Calculated properties

TiY8 (No. 139), (101) slab, 8.8 Å thin film by optPBE-vdW → density of states N(E) averaged over approximately E_F ± 0.2 eV 1.823 states/eV per atom
Li2UN2 (P-3m1) by HSE06 → magnetic moment per atom 0.40 μ_B/atom
Zr2PdGa (P4/mmm), (110) surface, 6.4 Å film by HSE06 → theoretical VBM–CBM gap 0.00 eV
AgAu2Pd6 (No. 12), (001) slab, 7.9 Å thin film by HSE12s (remark: doubtful: it includes the strain energy of another functional's geometry) → surface formation energy 1.49 J/m²
TaSn3S4Se4 (P2/m), neutral Se vacancy (next to 1 Sn and 2 Ta), 24-atom cell by LDA → density of states N(E) averaged over approximately E_F ± 0.4 eV 0.207 states/eV per atom
SnC (C2/m) by r²SCAN → E_form 0.76 eV atom⁻¹
Cl6GeRbV (No. 149) by GGA-PBEsol (remark: doubtful: the gap is so narrow that the bands may be inverted) → harmonic mean of the directional hole effective masses 2.890 m0
B3FeMn (No. 63), (001) slab, 7.4 Å thin film by r²SCAN → work function 5.20 eV